Within HSE06+D3, Na2PtTe2 in Immm is found to have a calculated direct band gap of 1.90 eV, a ρ_calc of 5.81 g/cm³ and an energy above the lowest-energy combination of other phases of 172 meV atom⁻¹. NaCu5V2S8 in P-42m was studied in r²SCAN, where its calculated direct band gap equals 1.35 eV. Within HSE06, SrAl4C2N2 in P4_2/m is found to have a calculated direct band gap of 2.09 eV. Within HSE06, PbTa2O6 in C2/c is found to have a calculated direct band gap of 4.45 eV and a calculated band-gap energy (incl. SOC) of 4.38 eV. Experiment gives La2O3 (C-form, Ia-3) an optical gap of 5.6 eV (film, onset of strong absorption, UV absorption edge). Experiment gives La2O3 (hexagonal, P-3m1) a density of 6.51 g/cm³ (X-ray). La2O3 in Cmc21 was studied in HSE06, where its calculated direct band gap equals 5.23 eV, its ρ_calc equals 6.33 g/cm³ and its energy above the lowest-energy combination of other phases equals 75 meV atom⁻¹. NaAgIn2Se4 in P2/m was studied in HSE06, where its calculated direct band gap equals 0.69 eV. SrMn2O3 in P-3m1 was studied in r2SCAN+U, where its calculated direct band gap equals 2.61 eV. LiMg2FeO4 in Pmn2_1 was studied in r2SCAN+U+rVV10, where its calculated direct band gap equals 3.61 eV.